{"compound": "the reaction CH2CC* → CHCC* + H* on Sc/Si-terminated ScSi(010) (axes c < a < b)", "method": "rev-vdW-DF2", "TS C···H distance (bond cleavage) [Å]": 1.73, "TS imaginary mode frequency with a frozen slab (absolute value) [cm^-1]": 831, "net QTAIM charge on the adsorbate in the transition state [e]": -2.22, "zero-point energy correction to the forward activation energy [eV]": -0.18}
{"compound": "amorphous Al2O3 with 7.2×10¹⁴ F atoms/cm²", "system": "reaction Al(HCOO)2* + F* → Al vacancy + AlF(HCOO)2(g) at a top Al atom (originally bonded to 2 O and 2 F), 1.11 nm² cell", "method": "rev-vdW-DF2//r2SCAN+rVV10", "remark": "not checked against measurements; a state may be metastable; one patch of a glass that a learned potential made; the surface is metastable, as it has a lower form", "E_des of the etch product [eV]": 2.79}
{"compound": "rutile titanium(IV) oxide", "system": "Se_{O}", "method": "DD-RSH-CAM", "remark": "an unsure finite-size correction", "ε(+6/+4) − Ev [eV]": 2.61, "Ec − ε(+6/+4) [eV]": 1.46}
{"compound": "beta-trisilicon tetranitride", "space_group": "#176", "system": "O_{i}, net spin 1 μB at charge +1 and 0 μB at charge 0, in a metastable form at charge 0", "method": "r2SCAN + one-dimensional multiphonon theory with HSE06 coupling", "remark": "from an extrapolated curve; such values missed their lab check badly, and real capture can be far faster", "hole trapping cross-section at 300 K, direct multiphonon mechanism, trap charge 0 before capture [cm²]": 7e-16}
{"compound": "H_i in amorphous InGaZnO4 generated with a cooling rate of 3 K/ps", "system": "charge -1, with H bonded to Ga at 1.64 Å, Zn at 1.84 Å, and 2.45 Å from the nearest O", "method": "DFT-r2SCAN", "remark": "a learned potential made the glass; this method's wavenumbers just missed their lab check", "ω_max of H (harmonic) [cm^-1]": 1643, "Bader atomic charge of H [e]": -0.48}
{"compound": "3R-MoS2", "space_group": "R3m", "system": "interstitial As", "method": "DD-RSH-CAM", "remark": "a lower state may be missing; a charge may not be stable; a further charge may be stable; this method missed its lab check", "highest stable charge state [e]": 3}
{"compound": "interstitial N in a stack of amorphous HfO2 between Pt(111) electrodes", "system": "0.9 Å from the electrode's outer plane at interface 1, 9.9×10¹³ per cm²", "method": "DFT-PBEsol", "remark": "one site in one model; only its sign was checked against measurements", "Δφbn (positive if EWF rises) [eV]": 0.00}
{"compound": "the reaction SiCl3N(CH3)2* → SiCl2N(CH3)2* + Cl* on Si-terminated CoSi2(111)", "method": "harmonic transition-state theory on RPBE//rev-vdW-DF2", "remark": "the reactant is unbound in this method, so this means little", "log10(kf/s⁻¹) at 200 °C": -2.5, "log10(kf/s⁻¹) at 300 °C": -0.1, "log10(kf/s⁻¹) at 400 °C": 1.6}
{"compound": "isolated neutral Al–In diatomic system", "system": "lowest electronic state found, head-on collision, by centre-of-mass energy", "method": "scalar-relativistic CCSD(T)", "remark": "not checked against measurements", "closest-approach distance at 1 eV [Å]": 1.999, "closest-approach distance at 3 eV [Å]": 1.847, "closest-approach distance at 10 eV [Å]": 1.587, "closest-approach distance at 30 eV [Å]": 1.302, "closest-approach distance at 100 eV [Å]": 1.015, "closest-approach distance at 300 eV [Å]": 0.781}
{"compound": "wurtzite aluminium nitride", "system": "(B_{Al} + Mg_{Al}) complex, in its lowest form at each charge", "method": "DFT-HSE06", "remark": "its two charges lie on unlike sites or axes; not checked against measurements", "ε(0/-1) − Ev [eV]": 1.33, "pressure coefficient of the (0/-1) transition level relative to the valence band maximum [meV/GPa]": -36, "pressure coefficient of the depth of the (0/-1) charge transition level below the conduction band edge [meV/GPa]": 80}
{"compound": "dissociative electron ionisation of isolated RuCl3(OH) (products: RuCl3, OH⁺, 2 e⁻)", "method": "PBE0-D3(BJ)//ωB97X-D3(BJ)", "remark": "not checked against measurements", "minimum energy thermochemically required for the reaction at 0 K [eV]": 15.46}
{"compound": "gas-phase reaction Si(CH3)3(OCH3) + Si(NH2)4 → Si(CH3)3(NHSi(NH2)3) + CH3OH", "system": "second reactant: a molecular model of an amino group; surface modeled: silicon nitride", "method": "r2SCAN-D4//ωB97X-D3(BJ)", "remark": "not checked against measurements", "molar reaction enthalpy ΔrH at T = 298 K [kJ/mol]": 38.5}
{"compound": "amorphous ternary oxide containing indium and gallium in a mole ratio of 3 to 1", "system": "O atom (bonded to 2 In and 1 Ga; 3.10 Å from the defect) at an O vacancy holding two H (charge 0; as two H on metals; the missing O was bonded to 1 In and 2 Ga; nearest metals Ga at 1.8 Å, In at 2.2 Å, Ga at 2.5 Å, Ga at 2.9 Å and Ga at 3.5 Å)", "method": "DFT-r2SCAN", "remark": "such values missed their lab check; a learned potential made the glass", "C_Q(¹⁷O) [MHz]": -5.31, "asymmetry parameter of the nuclear quadrupole interaction": 0.65}
{"compound": "β-ZrF4 (100) surface", "system": "ligand transfer F* + AlCl3 → Cl* + AlFCl2, which hands Cl to a top Zr atom (originally bonded to 6 F), 1.54 nm² cell", "method": "HSE06-D3(BJ)//r2SCAN+rVV10", "remark": "r2SCAN+rVV10 missed its lab check on barriers; a higher saddle may lie on the way; a lower path may exist", "activation energy from the adsorbed state [eV]": 0.07, "energy of the transition state relative to the isolated reactants [eV]": -1.58, "reverse reaction barrier with the products still adsorbed [eV]": 0.14, "overall energy barrier, desorption included (largest energy rise from any state to any later state) [eV]": 1.74}
{"compound": "gaseous Ta(O)Me2", "system": "name: dimethyloxotantalum", "method": "r2SCAN-D4//ωB97X-D3(BJ)", "remark": "not checked against measurements", "IE_v [eV]": 7.79, "adiabatic ionization potential [eV]": 7.26, "vertical electron affinity (VEA) [eV]": 0.74, "adiabatic EA [eV]": 0.87, "negative-ion vertical detachment energy [eV]": 1.03}
{"compound": "wurtzite-type Al0.75Sc0.25N with lanthanum substituted on 8.33% of the cation sites", "system": "(0001) film at +3% biaxial strain, one quasi-random Al32Sc12La4N48 cell, uniform polarization reversal through the layered hexagonal structure", "method": "r2SCAN+rVV10", "volume per cation site at the transition state [Å^3]": 22.54, "(c/a)_TS": 1.335, "theoretical bandgap energy (at the transition state) [eV]": 1.83}
{"compound": "diamond cubic Si", "space_group": "Fd-3m", "system": "Mg on Si's site, charge 0, spin 1, about C3v symmetry, nucleus: Si with 4 Si at 2.34 to 2.36 Å, 5.78 Å from the atom with the most spin, mean of 3 alike", "method": "PBEsol on HSE06 geometries", "site spin magnetisation (Voronoi-cell integration) [electrons]": 0.009}
{"compound": "wurtzite zinc monoxide", "system": "(N_{O} + V_{Zn}) complex, charge +1, spin 1, about C1 symmetry", "method": "DD-PBE0 on HSE06 geometries", "combined contribution of all nitrogen atoms to the net spin magnetisation [electrons]": 0.86, "combined contribution of all oxygen atoms to the net spin magnetisation [electrons]": 0.96, "combined contribution of all zinc atoms to the net spin magnetisation [electrons]": 0.17}
{"compound": "the transition state of the gas-phase oxygen transfer MoO3 + CO → MoO2 + CO2", "system": "singlet path", "method": "ωB97X-D3(BJ)", "magnitude of the imaginary vibrational frequency [cm^-1]": 440, "Mo–C bond length (additional bond between the reactants) [Å]": 2.08, "Mayer bond order of the additional Mo–C bond between the two reactants": 0.69, "Hirshfeld fragment charge (first reactant) [e]": -0.01}
{"compound": "the reaction Al(CH3)2* + RhCl(CO)2* → Al(CH3)2Cl* + Rh(CO)2* on Al/Rh-terminated RhAl(110)", "method": "harmonic transition-state theory on RPBE//rev-vdW-DF2", "lg(kf/s⁻¹) at 200 °C, site-normalised, unit coverages": 13.0, "lg(kf/s⁻¹) at 300 °C, site-normalised, unit coverages": 13.1, "lg(kf/s⁻¹) at 400 °C, site-normalised, unit coverages": 13.1, "base-10 logarithm of the per-site reverse rate constant in s⁻¹ at 300 °C and unit coverages": 5.8}
{"compound": "amorphous In-Ga-Zn-O (In:Ga:Zn = 5:1:6)", "system": "In atom (neighbours O at 2.13, 2.19, 2.23, 2.26 and 2.32 Å; H at 1.87 Å; nearest metal In at 3.29 Å; 1.87 Å from the defect) at interstitial H (charge -1; as H on metal; nearest metals In at 1.9 Å, In at 1.9 Å, In at 2.8 Å, Zn at 3.0 Å and Zn at 3.2 Å)", "method": "r2SCAN ΔSCF", "remark": "not checked against measurements; a learned potential made the glass; usually not the lowest form at this charge; without the cell's charged background, about 0.2 eV higher per unit of positive charge", "ΔBE(In 3d) relative to the In mean in the defect-free film [eV]": 0.16}
{"compound": "amorphous In-Ga-Zn-O (In:Ga:Zn = 1:3:2)", "system": "O atom (neighbours Ga at 1.85 Å (which has 4 O), Ga at 1.88 Å (4 O), In at 2.12 Å (5 O); 3.12 Å from the defect) at an O vacancy (charge +2; the missing O was bonded to 1 In and 2 Ga; nearest metals Ga at 2.2 Å, In at 2.6 Å, Ga at 3.0 Å, Zn at 3.4 Å and In at 3.5 Å), 1 eV broadening, energy scale calibrated to ZnO's measured peak", "method": "r2SCAN with half a core hole", "remark": "not checked against measurements; a learned potential made the glass; includes a lasting rearrangement of the glass", "O K-edge absorption cross section at the 1st of 4 peaks [Mb]": 0.95, "cross section at the 2nd of 4 maxima in the O K-edge NEXAFS [Mb]": 1.11, "O K-edge XANES peak cross-section (peak 3 of 4) [Mb]": 1.24, "cross section at the 4th of 4 maxima in the O K-edge XANES [Mb]": 0.53}
{"compound": "nitrogen substituting for oxygen near the interface of amorphous Al2O3 on amorphous InGaZnO4", "system": "0.2 Å into the amorphous InGaZnO4 from interface 1", "method": "HISS", "remark": "one site in one model; a metastable level in HSE06; includes a wider rearrangement of the stack; the same calculation in HSE06 missed its lab check", "(+4/+3) charge transition level above the VBM of amorphous InGaZnO4 [eV]": 2.51, "(+3/+2) charge transition level above the VBM of amorphous InGaZnO4 [eV]": 1.92}
{"compound": "amorphous In-Ga-Zn-O (In:Ga:Zn = 1:2:1)", "system": "O atom (of those within 4 Å) whose 1s level changes most at an O vacancy (charge 0)", "method": "LAK on r2SCAN geometries", "remark": "such values missed their lab check; a learned potential made the glass; some sites include a lasting rearrangement of the glass", "mean magnitude of the ¹⁷O quadrupolar coupling constant C_Q over 16 sites [MHz]": 4.53, "smallest absolute ¹⁷O quadrupole coupling constant C_Q among 16 sites [MHz]": 2.32, "¹⁷O C_Q magnitude (max of 16 sites) [MHz]": 5.83, "1σ dispersion in the magnitude of C_Q (e²qQ/h) for ¹⁷O over 16 sites [MHz]": 1.16, "mean absolute nuclear quadrupole coupling constant C_Q of oxygen-17 across the 4 sites bonded to 2 gallium and 1 zinc neighbours [MHz]": 5.28, "size of the quadrupole coupling C_Q of ¹⁷O (mean over the 4 sites where it's bonded to 1 In, 1 Ga and 1 Zn) [MHz]": 4.36}
{"compound": "aqueous equilibrium [Y(H2O)8]³⁺ + C6H5O7³⁻ ⇌ [Y(C6H5O7)(H2O)5] + 3 H2O", "system": "ligand, in any protonation state: citrate", "method": "ωB97M-V/C-PCM//B3LYP-D4 with no outer waters", "remark": "the same calculation in ωB97M-V/SMD missed its lab check", "log K for binding at 25 °C": 36.9}
{"compound": "one antimony atom incorporated in MnP-type RhSi at the rhodium lattice site 3.3 Å below the (011) surface terminated by silicon", "system": "axes b < a < c", "method": "BEEF-vdW on rescaled rev-vdW-DF2 geometries", "remark": "the same calculation in rev-vdW-DF2 missed its lab check on pure metals; a whole plane shifted sideways, so it may depend on the slab's size; metastable, as a structure with a displaced host atom lies lower", "ΔE_sub (Sb from SbH3(g) − 3/2 H2(g), Rh to Rh(s)) [eV]": 2.21}
{"compound": "elementary step SiBrI2* + * → SiI2* + Br* on C54-TiSi2(111) with Si termination", "method": "rev-vdW-DF2", "TS Br···Si distance (bond cleavage) [Å]": 3.00, "TS imaginary mode frequency with a frozen slab (absolute value) [cm^-1]": 37, "net QTAIM charge on the adsorbate in the transition state [e]": -0.71, "zero-point energy correction to the forward activation energy [eV]": -0.01}
{"compound": "F adatom on freestanding monolayer 1T-PtS2", "method": "rev-vdW-DF2", "remark": "not checked against measurements", "binding energy of the free neutral atom to the sheet (positive if bound) [eV]": 2.12}
{"compound": "clean (111) surface of copper", "system": "S atom (bonded to H and C, and to Cu of the surface) of intact adsorbed BuSH, coverage 1.14 per nm²", "method": "r2SCAN ΔSCF on r2SCAN+rVV10 geometries", "remark": "not checked against measurements", "core-level S 2p3/2 binding-energy shift (relative to S bonded to H and C in gaseous BuSH, after adding the adsorbate-free surface's work function) [eV]": -0.56, "initial-state part of the S 2p3/2 shift (relative to S bonded to H and C in gaseous BuSH, after adding the adsorbate-free surface's work function) [eV]": 2.26, "final-state (screening) part of the S 2p3/2 shift (relative to S bonded to H and C in gaseous BuSH, after adding the adsorbate-free surface's work function) [eV]": -2.82}
{"compound": "molybdenum", "space_group": "#229", "system": "substitutional S (Mo site) at the mixed-character 1/2⟨111⟩ dislocation with 71° between line and Burgers vector, Burgers vector 1/2⟨111⟩, line along ⟨111⟩, glide plane (110), one defect per 8.1 Å of line", "method": "DFT-PBEsol", "remark": "the same calculation in r2SCAN missed its lab check in other metals", "defect–dislocation interaction energy, with attraction counted as positive [eV]": 1.82}
{"compound": "H2S + bare rutile GeO2(110) system", "system": "coverage 0.93 per nm², reacted: split into SH (on Ge) and H (on O), 1 S-H bond opened", "method": "r2SCAN+rVV10", "shortest bond length between an S atom of the adsorbate and an Ge atom of the surface [Å]": 2.29, "shortest bond length between an H atom of the adsorbate and an O atom of the surface [Å]": 1.00, "smallest H-acceptor separation among surface-donated O-H···S hydrogen bonds [Å]": 2.18}
{"compound": "(101) surface of α-cristobalite SiO2 with 4.9 Q³ silanols per nm²", "system": "reaction O-H* + SiH2I2 → O-SiHI2* + H2 (first ligand exchange), 1.63 nm² cell", "method": "transition-state theory on HSE06-D3(BJ)//r2SCAN+rVV10", "remark": "r2SCAN+rVV10 missed its lab check on barriers", "log10 k for the surface reaction of the adsorbed reactant (k in s⁻¹, 300 °C)": -1.0, "log10 k for the surface reaction of the adsorbed reactant (k in s⁻¹, 400 °C)": 0.9}